DFT results

arsenopyrite-type RhSb₂ by optB86b-vdW => magnetization M 0.00 μB per atom
SrLu2S4 (space group Pnma) by r2SCAN meta-GGA => magnetization M 0.00 μB per atom
ordered CuIn₀.₅Al₀.₅Se₁.₅S₀.₅ (space group P1) by r2SCAN meta-GGA => shear modulus 28 GPa, Young's modulus 74 GPa
Sc3TaN4 (space group P2/c) by r2SCAN, with independent particles => imaginary part of the film's refractive index at 365 nm 0.63, refractive index n of the film at 365 nm 2.17